Computed values

Compound, Symmetry, Theory, Energy relative to the Pca21 structure [meV/atom]
cubic hafnium oxide, Fm-3m, GGA-PBE, 61.72